a Ga vacancy near the interface of amorphous SiO2 on amorphous InGaZnO4 (model 2), 2.4 Å into the amorphous InGaZnO4 from interface 1 / TASK (remark: one site in one model; a metastable level in HSE06; the glass itself may hold the carrier; the defect moves or rebonds away from this site; includes a wider rearrangement of the stack; the carrier is trapped on other atoms nearby; the same calculation in HSE06 missed its lab check) / E<sub>t</sub> − E<sub>v</sub> (-2/-3), a-InGaZnO<sub>4</sub> 0.84 eV